DFT results

1. Al$_3$AsSe$_6$ in P31m: HSE06 hybrid DFT theoretical least direct gap 2.63 eV, theoretical band gap with spin-orbit coupling 2.47 eV
2. YBi$_3$O$_6$ in P2/c: r2SCAN+U theoretical least direct gap 1.84 eV
3. CsAuUSe$_3$ in Cmcm: HSE06 hybrid DFT theoretical least direct gap 2.10 eV
4. Mg$_4$Se$_3$S in Cmmm: HSE06 hybrid DFT theoretical least direct gap 2.79 eV, theoretical band gap with spin-orbit coupling 2.60 eV
5. Ca$_3$Pr$_4$C$_2$Br$_{10}$ in C2/m: HSE06 hybrid DFT (remark: 4f levels left out) theoretical least direct gap 2.42 eV, theoretical band gap with spin-orbit coupling 2.41 eV
6. Tl$_2$Ti$_2$O$_7$ in Fd$\bar{3}$m: HSE06 hybrid DFT theoretical least direct gap 0.90 eV
7. MgZnSiO4 in I212121: HSE06 hybrid DFT theoretical least direct gap 5.48 eV
8. AgZn$_2$InS$_4$ in Pmn2$_1$: HSE06 hybrid DFT theoretical least direct gap 2.27 eV, theoretical band gap with spin-orbit coupling 2.27 eV, density 4.50 g/cm³, energy above competing phases 13 meV/atom [measured: Ag0.5In0.5ZnS2 (alloy): optical gap 1.95 eV (solid solution of ZnS and AgInS2)]